DFT results

When CdZn3Se4 (space group I-42m, No. 121) is calculated with PET-OMat-S (machine-learned potential), the modulus of rigidity (Hill average) is 24.24 GPa, the Hill-averaged Young's modulus is 63.03 GPa, the C11 is 73.13 GPa, the C12 is 42.69 GPa, the C13 is 42.09 GPa and the C33 is 72.36 GPa.
When a (010)-oriented surface of Cd4HgSe2Te3 (space group R3m, No. 160) (4.5 Å thin film) is calculated with PBEsol+D3(BJ), the electron affinity is 3.5 eV.
When Zn-site Sn in MgZnO2 (space group P3m1, No. 156) (1 in every 9 substituted) is calculated with PET-OMAD-S (machine-learned potential), the substitution energy is 1.7 eV.
We ran HSE12 on the (100) surface of SmNi2Ge2 (space group I4/mmm) (4.1 Å film) and found that its DOS within ~0.2 eV of EF is 0.215 states/eV per atom and its spin polarisation in the vicinity of the Fermi level is 38.74 %.
When a (110)-oriented surface of YTi2Rh3 (space group P4/mmm, No. 123) (8.7 Å thin film) is calculated with r2SCAN+SOC, the DOS within ~0.2 eV of EF is 0.749 states/eV per atom.
We ran hybrid DFT (HSE06) on Cu-site W in stannite Cu2CdSiTe4 (doped with 25% tungsten) and found that its calculated energy gap between occupied and unoccupied states is 0.000 eV.
We ran DFT-PBEsol on the (110) surface of CaZnIn4 (space group Cmcm) (4.3 Å film) and found that its surface energy σ is 0.7 J m-2.
We ran hybrid DFT (HSE06) on a (100)-oriented surface of LiSr2RuO6 (space group I4/m, No. 87) (8.2 Å thin film) and found that its total magnetic moment per atom is 0.1 μB/atom.
When Pt4Ni5 (space group I4/mmm) is calculated with hybrid DFT (HSE06) (remark: doubtful: the cells may be in different spin or electronic states, so their differences needn't come from the stated change), the total magnetic moment per atom is 0.7 μB/atom.
When a neutral Al-on-Ag antisite in AgCu2Al2 (space group P4/mbm) (40-atom cell) is calculated with hybrid DFT (HSE06), the DOS within ~0.4 eV of EF is 0.233 states/eV per atom.
We ran DFT (r2SCAN) on the (110) surface of TiRh4Al5 (space group P4/mmm) (6.3 Å film) and found that its DOS within ~0.2 eV of EF is 0.586 states/eV per atom.
We ran DFT (r2SCAN) on the (10-10) surface of Ta2RuAl3 (space group P63/mmc) (8.8 Å film) and found that its surface energy σ is 2.0 J m-2.
When a neutral Ga vacancy in Ca3GaN (space group Pm-3m) (35-atom cell, from the pure elements) is calculated with mBEEF (remark: doubtful: it includes the strain energy of another functional's geometry), the energy of formation is 0.6 eV.
When Hf2Ti2P5 (space group C2/m) is calculated with MS-B86bl, the mean atomic volume is 18 Å³/atom.
We ran GAM on a neutral Ag interstitial in Ag5Cu2 (space group C2/m) (35-atom cell) and found that its DOS within ~0.4 eV of EF is 0.277 states/eV per atom.
When W-site Bi in WMo3Se7Te (space group P3m1, No. 156) (1 in every 4 substituted) is calculated with DSH, the largest single-site spin moment (m_max) is 0.271 μB.